Computed values

Task: estimate the LAK result for neutral interstitial C (Cᵢ) in cubic TaTi₃C₄ (Pm3̄m, #221) (32-atom host supercell).
Answer: N(E) within ~0.4 eV of EF 0.236 states/eV per atom